Calculations on the first intermediate in the aqueous oxidation of the Ge-Si bond of Ge(OH)3-SiH3 (a cluster model of SiGe) by peracetic acid with HF (3 further explicit waters, etchant at 1 mol/L, its parts already together, multistep oxidation; at this point: adduct) with B3LYP-D4/C-PCM yield a Ge–Si_LG distance (LG: leaving group) of 2.390 Å, a length of the new Ge-F bond of 2.007 Å and an angle between the newly formed bond and the leaving-group bond of 85 deg.

With harmonic transition-state theory on optB88-vdW//rev-vdW-DF2, we obtain for the dissociation of adsorbed RhCl3 into adsorbed RhCl2 and Cl on NH-precovered Rh(111) (7.9 NH per nm²) (supercell area of 1.01 nm²) (remark: the same calculation in rev-vdW-DF2 missed its lab check on clean surfaces' barriers; the layer rearranges into a higher form than its reference, and a lower one may exist; may be too fast, as any rise to the separated fragments isn't counted) a log10 k$_{fwd}$ (s⁻¹) at 200 °C of 9.3, a log10 k$_{fwd}$ (s⁻¹) at 300 °C of 10.0, a log10 k$_{fwd}$ (s⁻¹) at 400 °C of 10.4 and a log10 of the reactive sticking coefficient at 300 °C, neglecting site blocking by the layer of 0.0.

Calculations on the band of the O-H stretch of weakly hydrogen-bonded OH bonded to two Hf (one mode per cell) at the reacting site after the step O-H* + O-HfCl3* → (O)2HfCl2* + HCl (earlier: HfCl4 binds at O-H and loses Cl as HCl) on a-HfO$_{2}$ (6.7 OH/nm²) (1.2 nm² per periodic cell) with rev-vdW-DF2 (remark: such values missed their lab check in r2SCAN+rVV10; one small patch, and a learned potential made the glass; the product may have lower forms) yield a harmonic vibrational wavenumber ν̃ of 3497 cm^-1.

With r²SCAN+rVV10, we obtain for Hf$_{0.5}$Zr$_{0.5}$O$_{2}$:Al,H (P21/c monoclinic) with 6.25% cation-site Al and 3.12% anion-site H (zero external stress, random alloy modelled by one Hf$_{15}$Zr$_{15}$Al$_{2}$O$_{62}$H$_{2}$ SQS) a mass per unit volume of 7.704 g cm⁻³ and an effective polar optical phonon frequency of 358 cm^-1.

Calculations on the reaction N-H* + N-Ta(NMe2)4* → (N)2Ta(NMe2)3* + HNMe2 (later ligand exchange; following N-H* + Ta(NMe2)5 → N-Ta(NMe2)4* + HNMe2; the grafted Ta is bonded to one NH of the surface) on β-Si3N4(0001) with 6.0 NH2 and 6.0 NH per nm² (1.50 nm² cell) with rev-vdW-DF2//r²SCAN+rVV10 (remark: not checked against measurements; may be largely strain) yield an energy of the separated products relative to the initial state of 0.87 eV, a reaction energy excluding product desorption of 0.62 eV and an energy cost of releasing the product molecule from the surface into the gas phase of 0.24 eV.

With DFT-HSE06, we obtain for an O vacancy near the interface of SiO2 on Si3N4 (model 2) (0.6 Å from interface 1 in a-SiO$_{2}$, coordinated by 2 Si) (remark: one site in one model; this method missed its lab check) an isotropic Si-29 hyperfine coupling constant of the atom with the largest spin density, charge state +1 of -1155.7 MHz.

Calculations on wurtzite ZnS with Cd on 50% of the cation sites (stress-free, one quasi-random Zn24Cd24S48 cell) with DFT-HSE06 (remark: not checked against measurements) yield a cell parameter a of 4.000 Å and a c-axis lattice parameter of 6.521 Å.

Calculations on an O atom (bonded to 4 Zn at 1.89 to 1.98 Å) in amorphous In-Zn mixed oxide with a molar In-to-Zn ratio of 1:5 (defect-free quenched configuration #4) with r²SCAN with semicore states (remark: such values missed their lab check; a learned potential made the glass) yield a C_Q(¹⁷O) of -2.19 MHz.

Calculations on an added S atom (bonded to 1 Si at 2.13 Å, 1 Ga at 2.31 Å and 1 In at 2.60 Å; 0.7 Å into the amorphous InGaZnO4 from the interface) at an O vacancy with added S (charge 0; 0.7 Å into the amorphous InGaZnO4 from the interface) in a stack of non-crystalline SiO$_{2}$ layer over a non-crystalline InGaZnO$_{4}$ underlayer with DFT-HSE06 (remark: one small model of the interface) yield an IAO atomic charge of sulfur in the electronic ground state of -0.41 e.

Calculations on the gas-phase dissociative ionization e⁻ + TeMe(OSiMe3) → Te(OSiMe3) + CH3⁺ + 2 e⁻ with CCSD(T)//ωB97X-D3(BJ) (remark: not checked against measurements) yield a thermodynamic threshold energy at 0 K of 12.04 eV.

Calculations on an O atom (bonded to 2 In and 1 Ga; 3.87 Å from the defect) at an O vacancy (charge +2; the missing O was bonded to 4 In; nearest metals In at 2.3 Å, In at 2.3 Å, In at 2.5 Å, In at 2.7 Å and Ga at 3.8 Å) in amorphous In-Ga mixed oxide with a molar In-to-Ga ratio of 2:1 with HSE06 on r²SCAN geometries (remark: such values missed their lab check; a learned potential made the glass) yield a C_Q(¹⁷O) of 5.42 MHz.

Calculations on gaseous As(NH2) (name: amidoarsenic) with binary-encounter-Bethe (BEB) theory on G0W0 levels//ωB97X-D3(BJ) (remark: not checked against measurements; a ground state's spin is unsure) yield a total electron-impact ionization cross section Q$_{ion}$(8 eV) of 0.0189 Å², a total electron-impact ionization cross section Q$_{ion}$(10 eV) of 0.446 Å², a total electron-impact ionization cross section Q$_{ion}$(12 eV) of 1.08 Å², a total electron-impact ionization cross section Q$_{ion}$(15 eV) of 2.17 Å², a total electron-impact ionization cross section Q$_{ion}$(20 eV) of 3.73 Å² and a total electron-impact ionization cross section Q$_{ion}$(30 eV) of 5.77 Å².

With optB88-vdW//rev-vdW-DF2, we obtain for the reaction WF6* + H* → WF5* + HF* on W(110) (remark: this method puts whole depositions too far uphill; an adsorbed state has a lower form, perhaps behind a barrier) a reaction energy at infinite separation of the adsorbed species of -0.22 eV.

With r²SCAN+rVV10, we obtain for a parallel bilayer of GaSe-type AlS on HfS2 sliding from AbC AbbA to AbC BccB stacking (anion positions in capital letters, lowest plane first, strained to remove the lattice mismatch) (remark: not checked against measurements) an a-axis lattice constant of 3.590 Å, a biaxial strain Δa/a$_{0}$ of the HfS$_{2}$ sheet of -1.02 %, a biaxial strain of the GaSe-type AlS layer of 0.93 %, a change in the electrostatic potential jump, upper minus lower vacuum of -46.3 mV, a switchable P_2D (half the absolute change in vertical dipole per area) of 0.205 pC/m and an interlayer binding energy (in AbC AbbA stacking) of 16.06 meV/Å².

Calculations on the ALD surface step MoO$_{2}$I$_{2}$* + Zn* → MoO$_{2}$I* + ZnI* on Mo(110) with 14.3 nm⁻² of preadsorbed Zn (slab cell with a surface area of 1.12 nm²) with harmonic transition-state theory on r²SCAN+rVV10//rev-vdW-DF2 (remark: the same calculation in rev-vdW-DF2 missed its lab check on clean surfaces' barriers; an adsorbed state may be short-lived; it may split as it lands; no saddle, as the path falls straight to the products; may be too fast, as any rise to the separated fragments isn't counted) yield a log10 of the forward rate coefficient in s⁻¹ per surface site at 200 °C, for unit coverages of the reactants of 10.7, a log10 of the forward rate coefficient in s⁻¹ per surface site at 300 °C, for unit coverages of the reactants of 11.1 and a log10 of the forward rate coefficient in s⁻¹ per surface site at 400 °C, for unit coverages of the reactants of 11.4.

Calculations on an O atom (of a hydroxyl; neighbours Ga at 1.83 Å (which has 4 O), Ga at 2.06 Å (5 O); H at 0.973 Å; 0.97 Å from the defect) at interstitial H (charge +1; as a hydroxyl; nearest metals Ga at 2.4 Å, Zn at 2.6 Å, Ga at 2.6 Å, Zn at 3.1 Å and Ga at 3.1 Å) in amorphous Ga-Zn oxide (Ga:Zn = 5:1) with HSE06 ΔSCF on r²SCAN geometries (remark: a learned potential made the glass; includes a lasting rearrangement of the glass; without the cell's charged background, about 0.2 eV higher per unit of positive charge) yield an O 1s BE shift vs. mean O BE of the defect-free film of 1.46 eV.

Calculations on the reaction RhCl3(g) + Si2Cl6(g) → Rh(SiCl3)Cl2(g) + SiCl4(g) with ωB97M-V//ωB97X-D3(BJ) (remark: not checked against measurements; a ground state's spin is unsure) yield a ΔH$_{rxn}$ at 298 K of -185.1 kJ mol⁻¹, a Gibbs free energy of reaction at 100 °C and 1 bar of -183.1 kJ mol⁻¹, a Gibbs free energy of reaction at 200 °C and 1 bar of -183.0 kJ mol⁻¹, a Gibbs free energy of reaction at 300 °C and 1 bar of -183.1 kJ mol⁻¹ and a Gibbs free energy of reaction at 400 °C and 1 bar of -183.2 kJ mol⁻¹.

With B3LYP-D4/C-PCM, we obtain for the aqueous cleavage of the In-O bond of In(OH)F(H2O)-OIn(OH)2(H2O) (a cluster model of In2O3) by HF with H3O⁺ (3 further explicit waters, etchant at 1 mol/L, its parts already together, a path on which the metal first binds the new group) (remark: this method missed its lab check; a structure keeps a stray imaginary mode; the metal has fewer neighbors than in many solids, so may react far more easily than its film; the metal may hold too few waters; ωB97M-V's barriers on metals are below measured ones; forms with a further bridge, which can be much lower, were left out) a Gibbs free energy increase at 25 °C between the two points that define the ωB97M-V barrier of 58.9 kJ mol⁻¹.

Calculations on C on O's site next to Sc on Hf's site in HfZrO4 in Pc (polar orthorhombic phase, Hf and Zr in alternate (001) planes, charge +2, spin 1/2, on the O site with 1 Hf and 2 Zr at a mean 2.11 Å, about C1 symmetry, nucleus: Sc with 6 O at 2.04 to 2.17 Å and 1 C at 2.26 Å, part of the defect, 2.26 Å from the atom with the most spin) with DD-PBE0 on HSE06 geometries (remark: not checked against measurements) yield an e²qQ/h of ⁴⁵Sc of 20.6 MHz.

With ωB97M-V/SMD//B3LYP-D4, we obtain for the intermediate in NH$_{3}$-assisted hydrolysis of the Si-N bond of Si(CH$_{3}$)$_{2}$(NH$_{2}$)-NHSiH$_{3}$, a SiCN cluster model, in aqueous solution (3 further explicit waters, etchant at 1 mol/L, associative path; at this point: adduct) a Wiberg bond index of the Si–N bond to the leaving group of 0.77, an intrinsic atomic orbital (IAO) charge on the Si center of 1.59 e, an IAO charge on the leaving N of -1.17 e and a Wiberg bond index of the newly formed Si–O bond of 0.56.

Calculations on a Ga atom (bonded to 4 O; 3.73 Å from the defect) at an O vacancy holding two H (charge +2; as one H on metal and a hydroxyl; the missing O was bonded to 1 In and 2 Ga; nearest metals Ga at 1.8 Å, Ga at 1.9 Å, In at 2.5 Å, Ga at 3.2 Å and Ga at 3.6 Å) in amorphous In-Ga mixed oxide with a molar In-to-Ga ratio of 1:5 with DFT-r2SCAN (remark: not checked against measurements; a learned potential made the glass; without the cell's charged background, about 0.2 eV higher per unit of positive charge; with the core hole its sign may differ) yield an initial-state ΔBE(Ga 1s) vs. the Ga mean in the defect-free film of -0.08 eV and an initial-state gallium 1s core-electron binding energy minus that of the same atom without the defect of 0.13 eV.

With DFT-r2SCAN, we obtain for substitutional Sc on the Cu site in cuprite (Cu$_{2}$O) a Sc–O nearest-neighbour bond length for charge +2 of 2.01 Å, a displacement of Sc from the lattice site in charge state +2 of 1.23 Å, a Sc–O nearest-neighbour bond length for charge +1 of 2.01 Å, a displacement of Sc from the lattice site in charge state +1 of 1.21 Å, a Sc–O nearest-neighbour bond length for charge 0 of 2.01 Å and a displacement of Sc from the lattice site in charge state 0 of 1.21 Å.

With B3LYP-D4/C-PCM, we obtain for the intermediate in the aqueous cleavage of the Si-O bond of Si(OH)3-OSi(NH2)3 (a cluster model of silicon oxynitride) by HF2⁻ (3 further explicit waters, etchant at 1 mol/L, associative path; at this point: adduct) a Si–O_LG distance (LG: leaving group) of 1.663 Å, a length of the new Si-F bond of 1.785 Å and an angle between the newly formed bond and the leaving-group bond of 88 deg.

Calculations on an adsorbed Ag monomer at a type-B step (triangular microfacet) on Zr(0001) with DFT-PBEsol (remark: the same calculation in r2SCAN+rVV10 missed its lab check on metal adatoms) yield an E$_{ads}$ at the step foot (vs. free atom, negative = bound) of -3.549 eV.